1. gaseous TiMeF3⁻, doublet, anion of: trifluoro(methyl)titanium: ωB97X-D3(BJ) widest F–Ti–F angle 126 deg
2. gaseous TiF4(CO)⁻, doublet, anion of: carbonyltetrafluorotitanium: ωB97X-D3(BJ) widest F–Ti–F angle 129 deg